[r2SCAN] Cu2Mg7Y7La4 (P4mm, #99): magnetic moment = 0.0 μB/atom